Calculated properties

cubic copper (Fm-3m, cubic), substitutional Si-Si pair on Cu sites, cell with 108 lattice sites, actual separation 4.40 Å, nominal site separation 4.37 Å, 2 mutual host neighbours by PBEsol on rescaled r2SCAN geometries (remark: the same calculation in r2SCAN missed its lab check on indium's pairs in Cu and Ag; may not be converged with the k-mesh) => binding energy (positive if they attract) -0.012 eV
Mo_int inside the layer in free-standing Janus MoSSe monolayer (2H phase) by r2SCAN+rVV10 + spin-orbit coupling (remark: the same atoms are lower as another defect; such values missed their lab check) => transition level above valence band (+2/+1) -0.77 eV, transition level below conduction band (+2/+1) 2.37 eV, transition level relative to the vacuum level (+2/+1) -6.58 eV, transition level above valence band (+1/0) 0.12 eV, transition level below conduction band (+1/0) 1.48 eV, transition level relative to the vacuum level (+1/0) -5.69 eV
amorphous-phase SiO₂, reaction Si-O + H2 → Si-H + H-O of one molecule with one Si-O bond, a single typical 1.62 Å bond between the attacked Si (bound to 4 O) and the leaving O (bound to 2 Si, bond angle 139°) by transition-state theory on r2SCAN+rVV10 (remark: not checked against measurements; a learned potential made the glass; the highest of 2 saddles; no tunnelling or back reaction) => log10 of the prefactor in s⁻¹ (including the zero-point term, 900 °C) 11.0
reaction Al(N(CH3)2)2(CH3)* → Al(N(CH3)2)2* + CH3* on Al-terminated γ-TiAl(110) by RPBE//rev-vdW-DF2 (remark: the saddle has no imaginary mode on a rigid slab) => activation barrier from the adsorbed reactant 0.76 eV, energy of the transition state relative to the gas-phase reactant -0.46 eV
C₂H₂ adsorbed on RhAl(110) exposing both Al and Rh atoms by rev-vdW-DF2 (remark: this method missed its lab check on binding energies) => harmonic free energy of adsorption at 10 Pa (200 °C) -1.12 eV, harmonic free energy of adsorption at 10 Pa (300 °C) -0.86 eV, harmonic free energy of adsorption at 10 Pa (400 °C) -0.60 eV
gaseous iPr, name: isopropyl radical by CCSD(T)//ωB97X-D3(BJ) => adiabatic ionization energy 7.41 eV
SiH₄ adsorbate on Ir(111) precovered with acetylacetonate (acac) at an areal density of 1.9 nm⁻², 1.61 nm² cell, acac: acetylacetonate by RPBE//rev-vdW-DF2 (remark: the same calculation in rev-vdW-DF2 missed its lab check on clean surfaces; an adsorbed state may be short-lived; it may split as it lands) => adsorption energy (negative if bound) 0.16 eV
cubic diamond (carbon), Ce at a substitutional site by HSE06 (remark: not converged with the cell's size; less sure for a partly filled d or f shell; the host's gap may be too narrow; not checked against measurements) => transition level above valence band (+2/+1) 0.66 eV, transition level below conduction band (+2/+1) 4.64 eV, transition level above valence band (+1/0) 1.35 eV, transition level below conduction band (+1/0) 3.95 eV, transition level above valence band (0/-1) 4.74 eV, transition level below conduction band (0/-1) 0.56 eV
gas-phase dissociative ionization e⁻ + HfCp(OH)2 → HfCp(OH)⁺ + OH + 2 e⁻ by r2SCAN-D4//ωB97X-D3(BJ) (remark: not checked against measurements) => thermochemical threshold energy at 0 K 11.54 eV
amorphous WO3 with 4.1 OH per nm² (a model of tungsten's native oxide), reaction O-H* + MoO2(acac)2 → O-MoO(OH)(acac)2* (MoO2(acac)2 = bis(acetylacetonato)dioxomolybdenum), 1.46 nm² cell, gas at 10 Pa by transition-state theory on optB88-vdW//r2SCAN+rVV10 (remark: r2SCAN+rVV10 missed its lab check on sticking probabilities; a lower path may exist; one patch of a glass that a learned potential made; the product can fall back, so it assumes a further step that takes 1 s; with estimated vibrations) => log10 of the net rate per site in s⁻¹, ignoring competing reactions (150 °C) -10.8, log10 of the net rate per site in s⁻¹, ignoring competing reactions (250 °C) -9.6, log10 of the net rate per site in s⁻¹, ignoring competing reactions (350 °C) -10.7, log10 of the net rate per site in s⁻¹, ignoring competing reactions (450 °C) -11.7
aqueous [SiF2(OH)3]⁻, trigonal bipyramidal, singlet by B3LYP-D4/C-PCM with no outer waters => shortest bond length from Si to F 1.698 Å, longest bond length from Si to F 1.755 Å, bond length from Si to hydroxide 1.681 Å
amorphous Al2O3 with 7.2 OH per nm², reaction O-H* + MoO2Cl2 → O-MoO2Cl* + HCl at a full inhibitor layer of dichlorodimethylsilane (bound by SiMe2Cl2 + H* → SiC2H6Cl* + HCl; 3.6 per nm²), 1.11 nm² cell, gas at 10 Pa by transition-state theory on optB88-vdW//r2SCAN+rVV10 (remark: not checked against measurements; one patch of a glass that a learned potential made; the slab has a lower form; with estimated vibrations) => log10 of the rate constant of the reaction from the adsorbed state in s⁻¹ (400 °C) -6.9
Si(111) capped by a monolayer of H, one on each topmost Si, etch step H2O2(g) → H2O (near the surface, with no covalent bond to it) + O (on its neighbour Si and the site's own Si), with the surface's Si-Si (the named bond) parted (the first reaction of H2O2 near the Si-Si back bond of (*Si)3SiF), 1.15 nm² surface cell by transition-state theory on RPBE//r2SCAN+rVV10 (remark: r2SCAN+rVV10 missed its lab check on barriers; another bond may react more easily) => log10 of the rate of crossing the barrier in s⁻¹ (from the gas at 1 Torr, per free site, 25 °C) -14.6, log10 of the rate of crossing the barrier in s⁻¹ (from the gas at 1 Torr, per free site, 250 °C) -7.6, log10 of the rate of crossing the barrier in s⁻¹ (from the gas at 1 Torr, per free site, 600 °C) -3.7
cubic scandium trialuminide (Pm-3m, cubic), random substitution of aluminum by scandium, 12.0 defects per 100 lattice sites, i.e. 16% of the Al sublattice by PBEsol => shortest distance from Sc to the nearest Sc 2.87 Å, shortest distance from Sc to the nearest Al 2.80 Å, shortest distance from Al to the nearest Al 2.78 Å
a-HfO₂ (6.7 OH/nm²), reaction [C4H9S]* + HfI4 → I* + [C4H9S]HfI3 at a full inhibitor layer of butanethiol (bound by BuSH + OH* → C4H9S* + H2O; 3.3 per nm²), 1.19 nm² periodic slab, gas held at 10 Pa by transition-state theory on r2SCAN+rVV10 (remark: not checked against measurements; from a constrained structure, not a true saddle; in the adsorbed product the ligand only bridges to the surface; one patch of a glass that a learned potential made; with estimated vibrations) => log10 of the net rate per site in s⁻¹, ignoring competing reactions (150 °C) 3.8, log10 of the net rate per site in s⁻¹, ignoring competing reactions (250 °C) 3.1, log10 of the net rate per site in s⁻¹, ignoring competing reactions (350 °C) 2.3
amorphous Si2N2O, one H2O molecule, at one cell's lowest site, centred 3.14 Å from the nearest atom of the undisturbed glass, closest contact H to N 2.48 Å, at rest by r2SCAN+rVV10 (remark: a learned potential made the glass; for the intact gas, which may also react with the glass) => harmonic wavenumber of the guest with the glass held still (7th highest mode) 110 cm-1, harmonic wavenumber of the guest with the glass held still (8th highest mode) 80 cm-1, harmonic wavenumber of the guest with the glass held still (9th highest mode) 60 cm-1
the reaction CHNH2* → CNH2* + H* on Al/Ni-terminated NiAl(110) by harmonic transition-state theory on rev-vdW-DF2 (remark: this method missed its lab check on barriers) => log10 of the forward rate constant in s⁻¹ (200 °C) 6.0, log10 of the forward rate constant in s⁻¹ (300 °C) 7.5, log10 of the forward rate constant in s⁻¹ (400 °C) 8.5, log10 of the backward rate constant in s⁻¹ (300 °C, per site at unit coverages) 6.3
monoclinic YAl₃N₄ (Cm, monoclinic), As substitutional on Al, alloy with ordered site occupancy, 2a crystallographic site with 4 adjacent nitrogen atoms, 1.96 Å away on average by r2SCAN with HSE06 band edges => zero phonon line (electron capture at charge +1) 2.10 eV, relaxation energy (electron capture at charge +1) 0.92 eV, mean phonon energy (electron capture at charge +1) 59 meV, lower bound on the Huang Rhys factor (electron capture at charge +1) 15.7, classical barrier to nonradiative capture (electron capture at charge +1) 0.37 eV, emission width at 300 K (electron capture at charge +1) 0.61 eV
substitutional defect Si_S in an unsupported 1T-HfS₂ sheet one monolayer thick by dielectric-dependent range-separated hybrid r2SCAN (remark: a shallow level, mostly set by the cell's size; depends on the cell's size; one charge is never the lowest in HSE06 (negative U); such values missed their lab check) => transition level above valence band (+2/+1) 2.03 eV, transition level below conduction band (+2/+1) 1.02 eV, transition level relative to the vacuum level (+2/+1) -5.46 eV
TaNBr₃ adsorbed on the N-terminated (10-11) surface of ε-TaN by r2SCAN+rVV10//rev-vdW-DF2 (remark: the same calculation in rev-vdW-DF2 missed its lab check) => formation energy (against Ta(s), HBr(g), NH3(g) and H2(g)) -7.99 eV
C₂F₅Cl → CF₂Cl + CF₃ (gas phase), parent molecule: chloropentafluoroethane by r2SCAN-D4//ωB97X-D3(BJ) (remark: not checked against measurements) => bond dissociation energy at 0 K 3.59 eV
reaction CH₃C(O)OOH + SiH(OH)(SiH₃)(OSiH₃) → CH₃COOH + Si(OH)₂(SiH₃)(OSiH₃) in aqueous solution, in pure water, 1 M undissociated molecules, continuum solvation only by DLPNO-CCSD(T)/CBS//B3LYP-D4 plus ωB97M-V/SMD solvation (remark: checked against only a few measurements) => Gibbs energy of reaction at 25 °C -461.8 kJ/mol
the reaction AlH2Br* → AlHBr* + H* on Al-terminated Al3Ti(110) by harmonic transition-state theory on r2SCAN+rVV10//rev-vdW-DF2 (remark: the same calculation in rev-vdW-DF2 missed its lab check on barriers) => log10 of the forward rate constant in s⁻¹ (200 °C) 9.3, log10 of the forward rate constant in s⁻¹ (300 °C) 10.0, log10 of the forward rate constant in s⁻¹ (400 °C) 10.6, log10 of the backward rate constant in s⁻¹ (300 °C, per site at unit coverages) 10.2, log10 of the reaction probability per collision from the gas (300 °C) 0.0
an antiparallel bilayer of SnSe2 in AbC AcB stacking, at +4% biaxial strain, sites lettered from the bottom, anions in capitals by HSE06 on r2SCAN+rVV10 geometries (remark: not checked against measurements) => mean electrostatic potential at the upper layer's atoms minus the lower's 28.5 mV
gas-phase dissociation RuCpEt(CO)2⁻ → RuCp(CO)2 + C2H5⁻ by ωB97M-V//ωB97X-D3(BJ) (remark: not checked against measurements) => dissociation energy at 0 K 2.54 eV
tetragonal ScCu₂Si₂ (I4/mmm, tetragonal), r2SCAN-relaxed structure by HSE06 => product ρλ of resistivity and mean free path (constant mean free path, along a) 18.3 ×10⁻¹⁶ Ω m², product ρλ of resistivity and mean free path (constant mean free path, along c) 18.8 ×10⁻¹⁶ Ω m², product ρλ of resistivity and mean free path (constant mean free path, from the conductivity's mean over directions) 18.5 ×10⁻¹⁶ Ω m²
the reaction NH2* + O* → NH* + OH* on Si-terminated Mo3Si(110) by RPBE//rev-vdW-DF2 (remark: a lower minimum lies just before the saddle) => activation barrier from the separately adsorbed reactants 0.66 eV
one added water molecule (whole or as two hydroxyls) in amorphous In-Ga oxide (In:Ga = 3:1), at a site beside a void where it rests at charge 0 as two hydroxyls, with O bonded to In at 2.15 Å, In at 2.24 Å, In at 2.39 Å, and O bonded to In at 2.24 Å, In at 2.27 Å by HSE06 (relaxed in HSE06) (remark: a learned potential made the glass; not checked against measurements, and a related check on crystals missed; one site in one model) => energy as two hydroxyls less that as the whole molecule -0.29 eV
gas-phase dissociative electron attachment e⁻ + Nb(NtBu)Cl3 → NbCl3 + NtBu⁻ by r2SCAN-D4//ωB97X-D3(BJ) (remark: not checked against measurements; the double hybrid and the other functionals disagree) => thermochemical threshold energy at 0 K 5.29 eV
the aqueous equilibrium [Hf(OH)2(H2O)6]²⁺ + HF ⇌ [HfF(OH)(H2O)5]²⁺ + 2 H2O by ωB97M-V/C-PCM//B3LYP-D4 with no outer waters (remark: not checked against measurements, and ωB97M-V/SMD's mean absolute error on binding constants is 8.1 log units) => log10 of the equilibrium constant at 25 °C 9.9
gaseous NbH, name: niobium monohydride by ωB97X-D3(BJ) => Nb-H distance 1.781 Å
InGaZnO₄ with an amorphous structure, Ga atom (bonded to 4 O; 2.42 Å from the defect) at interstitial H (charge -1; as a hydroxyl; nearest metals Ga at 2.4 Å, In at 2.6 Å, Ga at 2.7 Å, Zn at 2.8 Å and In at 3.3 Å) by HSE06 on r2SCAN geometries (remark: such values missed their lab check; a learned potential made the glass; it may ionize in a larger cell; metals trap two of the electrons, and in HSE06 such forms are almost never as stable as charge +1) => quadrupole coupling C_Q of ⁷¹Ga -20.5 MHz